Within r²SCAN, the hafnium molybdenum silicide Hf6MoSi (space group No. 200) is found to have a density of states N(E) averaged over approximately E_F ± 0.2 eV of 1.597 states/eV per atom.
Within GGA-PBEsol, the cesium calcium manganese telluride Cs2CaMn2Te4 (space group No. 12) (biaxially strained by +1.6% in the (010) plane) (remark: doubtful) is found to have an electron effective mass m* of 3.62 m₀.
Within HSE, the Pt-Li compound PtLi7 (space group No. 225) ((001) plane strained biaxially by +3%, remaining dimensions unchanged) is found to have a calculated band gap of 0.00 eV.
Within BEEF-vdW, InBPSb (space group No. 156) (remark: doubtful: the gap is so narrow that the bands may be inverted) is found to have an electron effective mass m* of 0.28 m₀.
Within SOGGA11, the Cd-Rh-Pt compound Cd6Rh2Pt (space group No. 164) is found to have a density of states N(E) averaged over approximately E_F ± 0.2 eV of 0.418 states/eV per atom.
Li2Al2GeO6 (space group No. 12) was studied in GGA-PBEsol, where its electron effective mass m* equals 0.52 m₀.
Sr2MnN2O8 (space group No. 12) was studied in r²SCAN, where its enthalpy of formation equals -1.41 eV atom⁻¹.
the Ta-Pt-Pd compound Ta4Pt5Pd (space group No. 123) (uniaxial strain ε = +1.5% along [100]) was studied in HSE, where its calculated band gap equals 0.00 eV.